First-principles data

monoclinic HfO<sub>2</sub>, iridium substitutional on hafnium, charge -2, spin 1/2, about C1 symmetry, nucleus: Hf with 7 O at 2.04 to 2.21 Å, 3.56 Å from the atom with the most spin; HSE06 (remark: hardly checked against measurements for such a metal; this charge is never the stable one; the isotropic part lacks core polarization); isotropic ¹⁷⁷Hf hyperfine coupling a: 4.97 MHz; axial ¹⁷⁷Hf hyperfine coupling b (A∥ = a + 2b): 0.43 MHz